DFT results

With PBEsol, we obtain for CoMnNbHf(110) [F-43m] (8.7 Å slab) a total magnetic moment per atom of 0.10 μ_B/atom.
Calculations on MnTa2(001) [I4/mmm] (4.8 Å slab) with r²SCAN+SOC yield a total magnetic moment per atom of 0.26 μ_B/atom.
Calculations on CoAgCuCa2O2S2 [I-4m2] with PBEsol yield a total magnetic moment per atom of 0.20 μ_B/atom.
With rev-vdW-DF2, we obtain for ordered MnCl0.5I2.5 [Amm2] a total magnetic moment per atom of 1.00 μ_B/atom.
Calculations on GdAgSi [P-62m] with PBEsol yield a total magnetic moment per atom of 2.35 μ_B/atom.
With mBEEF, we obtain for AlPtFeHf(110) [F-43m] (10.9 Å slab) a total magnetic moment per atom of 0.38 μ_B/atom.
With PBEsol+SOC, we obtain for the (001) surface of U2RhC2 [I4/mmm] (18.5 Å film) (remark: doubtful) a total magnetic moment per atom of 0.26 μ_B/atom.
With PBEsol, we obtain for the (100) surface of VAlO3 [P21/m] (9.8 Å film) (remark: not the ground state) a total magnetic moment per atom of 0.40 μ_B/atom.
With HSE06, we obtain for the (010) surface of Mn2TiSe4 [Cm] (8.7 Å film) a total magnetic moment per atom of 1.43 μ_B/atom.
With r²SCAN, we obtain for a (010)-oriented surface of manganese gallate (MnGa2O4) [C2/m] (4.5 Å slab) (remark: not the ground state) a total magnetic moment per atom of 0.71 μ_B/atom.
Calculations on the (110) surface of Fe2Pt3Ni [P4/mmm] (7.6 Å film) with r²SCAN yield a total magnetic moment per atom of 1.45 μ_B/atom.
Calculations on the (100) surface of Fe4RhPd4 [I4/mmm] (7.9 Å film) with BLYP yield a total magnetic moment per atom of 1.57 μ_B/atom.
Calculations on Ni2PtFeMn2(110) [P4mm] (5.8 Å slab) with HSE06 (remark: doubtful: the run may have ended in a false, metastable or unconverged electronic or spin state) yield a total magnetic moment per atom of 2.36 μ_B/atom.
With PBEsol, we obtain for the (100) surface of CoPt4Cu5 [P-1] (8.5 Å film) a total magnetic moment per atom of 0.28 μ_B/atom.
With r²SCAN+D3(BJ)-ATM, we obtain for AlVF5(001) [Immm] (7.6 Å slab) a total magnetic moment per atom of 0.43 μ_B/atom.
With HISS, we obtain for NiCo2Fe3 [P4mm] a total magnetic moment per atom of 2.21 μ_B/atom.
Calculations on PtRhMnMg [F-43m] with PBEsol yield a total magnetic moment per atom of 1.06 μ_B/atom.
With r²SCAN, we obtain for Co2RhSc3(110) [P4/mmm] (8.8 Å slab) a total magnetic moment per atom of 0.19 μ_B/atom.
Calculations on the (100) surface of AgCuF3 [Pnma] (5.5 Å film) with PBEsol (remark: doubtful) yield a total magnetic moment per atom of 0.00 μ_B/atom.
With HSE06, we obtain for Cu2Ni3Co [P3m1] (remark: doubtful: the cells may be in different spin or electronic states, so their differences needn't come from the stated change) a total magnetic moment per atom of 0.79 μ_B/atom.
With r²SCAN, we obtain for MoRuIr6Co4 [P-1] a total magnetic moment per atom of 0.64 μ_B/atom.
Calculations on Ni5Pd2Co2 [C2/m] with r²SCAN yield a total magnetic moment per atom of 0.92 μ_B/atom.
With r²SCAN, we obtain for RuCeAsO [P4/nmm] a total magnetic moment per atom of 0.20 μ_B/atom.
With HSE06, we obtain for Cu5Ni4Co [C2/m] a total magnetic moment per atom of 0.53 μ_B/atom.
Calculations on Zr2MnIn2S6(010) [C2/m] (10.9 Å slab) with HSE06 (remark: not the ground state) yield a total magnetic moment per atom of 0.45 μ_B/atom.
With HSE06, we obtain for Rh5FeMg4 [P4/mmm] a total magnetic moment per atom of 0.48 μ_B/atom.
With r²SCAN, we obtain for a (001) slab of Mn3P (approx. thickness 9 Å, V instead of the outermost Mn) (remark: doubtful) a total magnetic moment per atom of 1.08 μ_B/atom.
With r²SCAN, we obtain for NiPtCo2Fe2 [P-3m1] a total magnetic moment per atom of 1.80 μ_B/atom.
Calculations on Pd5Fe4 [I4/mmm] with r²SCAN+rVV10 yield a total magnetic moment per atom of 1.61 μ_B/atom.
Calculations on the (001) surface of TlFeBr3 [Pnma] (7.5 Å film) with PBEsol yield a total magnetic moment per atom of 0.80 μ_B/atom.
With OFR2, we obtain for Ag2RuFeO8 [I-4] a total magnetic moment per atom of 0.13 μ_B/atom.
With r²SCAN+rVV10, we obtain for a sheet of Mn2NiO8 [P-3] (3 layers) a total magnetic moment per atom of 0.18 μ_B/atom.